First-principles data

Calculations on the Hf(Ti) defect (next to 4 Pt, 4 Ti and 4 Zn) in Ti₃Pt₂Zn (space group #51) (1 in every 12 substituted) with DFT (PBEsol) yield a DOS within ~0.4 eV of EF of 0.953 states/eV per atom. Calculations on the neutral Va(Zr) defect (site 2 of 2) in a sheet of Zr₃TaSe₈ (periodic cell with 36 atoms) with optPBE-vdW yield a DOS within ~0.4 eV of EF of 0.321 states/eV per atom. With r2SCAN meta-GGA, we obtain for Ag substituting for Zr in ZrGeO4 (space group C2/c) (1 in 4) a net μ_spin per cell of 1 μ_B and a largest single-site spin moment (m_max) of 0.318 μ_B. Calculations on NbFe₂In (space group #225) with DFT (PBEsol) (remark: without LO-TO splitting) yield a highest optical phonon frequency at Γ of 256 1/cm. Calculations on the neutral Sᵢ defect in CaGaAlS₄ (space group #63) (relative to the pure elements, supercell of 56 atoms) with optB88-vdW (remark: doubtful: it includes the strain energy of another functional's geometry) yield an E_form of 1.04 eV. Calculations on the neutral Va(Zn) defect (site 2 of 3) in Ca₆Zn₅Sn (space group #71) (relative to the pure elements, supercell of 24 atoms) with r2SCAN+D3(BJ)-ATM yield an E_form of 0.70 eV. With r2SCAN+SOC, we obtain for a (0 1 0)-oriented surface of Ta₃W₂C₅ (space group #71) (t_film = 8.8 Å) (remark: doubtful: it includes the strain energy of another functional's geometry) a specific surface energy of 1.32 J/m². With DFT (PBEsol), we obtain for the neutral Va(Si) defect (next to 2 Mo, 5 Si and 3 Ta) in TaMo₂Si₆ (space group #21) (periodic cell with 36 atoms) a DOS within ~0.4 eV of EF of 0.366 states/eV per atom. Calculations on Pb₃SnTeSSe₂ (space group #12) with DFT-LDA (remark: doubtful: it includes the strain energy of another functional's geometry) yield an E_f of -0.51 eV/atom. With HSE06 hybrid DFT, we obtain for a (1 0 0)-oriented surface of CaMg₅Ga₂ (space group #71) (t_film = 10.1 Å) a WF of 3.42 eV. With DFT (PBEsol), we obtain for a (0 1 0)-oriented surface of Sr₂Pt₂InSn₃ (space group #8) (t_film = 11.1 Å) a calculated band gap Eg of 0.00 eV. Calculations on BaSr₂Fe₂PbO₉ (space group #164) with DFT (PBEsol) (remark: doubtful: the cell and its end members may not have kept one structure) yield a mixing energy relative to Ba₃Fe₂PbO₉ and Sr₃Fe₂PbO₉ in the P-3m1 structure of 8.819 meV per atom. With DFT (PBEsol), we obtain for the (001) surface of ThPo2Br2 (space group C2/m) (13.5 Å film) a specific surface energy of 0.08 J/m². With HSE06 hybrid DFT, we obtain for the In(Mg) defect (site 2 of 4) in Mg₄Cd₄Se₅Te₃ (space group #6) (1 in every 8 substituted) (remark: doubtful) a net μ_spin per cell of 0.000 μ_B and a largest single-site spin moment (m_max) of 0.000 μ_B. With PBEsol+D3, we obtain for a neutral Ba vacancy (site 2 of 3) in Ba4Bi2O (space group P21/m) (28-atom cell, from the pure elements) (remark: doubtful: it includes the strain energy of another functional's geometry) an E_form of 3.94 eV. With r2SCAN+SOC, we obtain for a (0 0 1)-oriented surface of BaCa₂Sn (space group #63) (t_film = 4.5 Å) a DOS within ~0.2 eV of EF of 0.975 states/eV per atom.